First-principles data

SevenNet-0 (machine-learned potential) predicts that monoclinic Re2SiGe (space group P21, #4) has a volume of 14.5 Å³ per atom.
DFT-PBE gives rhombohedral Sr3As2O8 (space group R-3m, #166) a calculated widest DOS gap near the Fermi level E_F of 3.955 eV and a calculated gap between the highest occupied and lowest unoccupied levels of 3.955 eV.